DFT results

Compound	Case	Functional	Remark	Infrared intensity gained (per cell, as that of one line of the same height) [km/mol]
clean Mo(110)	gain peak (mostly the symmetric C-H stretch of CH3 bonded to Pt) in the infrared difference spectrum (after less before, reacting groups only, field normal to the surface, 20 cm-1 line width) of the step Pt(MeCp)Me3 → Pt(MeCp)Me2* + Me*, 1.1 nm² cell	r2SCAN+rVV10	not checked against measurements; other bonds also changed, which the equation doesn't show; the product may have lower forms	28
ruthenium(0001) carrying a quarter monolayer of oxygen in hcp hollows, (2×2)	gain peak (mostly the C-H stretch of CH bonded to two C and Ru; the higher in wavenumber of 2 such) in the infrared difference spectrum (after less before, reacting groups only, field normal to the surface, 20 cm-1 line width) of the step RuCp2 → Ru(C5H5)* + C5H5*, 1.0 nm² cell	r2SCAN+rVV10	not checked against measurements; the product may have lower forms	1.6
β-Si3N4(0001) functionalized with NH2 at 6.0/nm² and NH at 6.0/nm²	gain peak (mostly the scissor of NH2 bonded to Hf) in the infrared difference spectrum (after less before, reacting groups only, field normal to the surface, 20 cm-1 line width) of the step N-H* + N-Hf(NH2)3* → (N)2Hf(NH2)2* + NH3 (earlier: HfCl4 binds at N-H and loses Cl as HCl, then NH3 replaces the grafted group's Cl with NH2, releasing HCl (three times)), 1.5 nm² cell	r2SCAN+rVV10	not checked against measurements; the product may have lower forms	78
dimerized Si(100)-(2×1) slab with one Si–OH and one Si–H bond per dimer (all Si–OH on the same side of the row)	gain peak (mostly the symmetric C-H stretch of CH3 bonded to Si) in the infrared difference spectrum (after less before, reacting groups only, field normal to the surface, 20 cm-1 line width) of the step O-H* + SiMe3(NMe2) → O-SiMe3* + HNMe2, 1.2 nm² cell	r2SCAN+rVV10	not checked against measurements; the product may have lower forms	2.7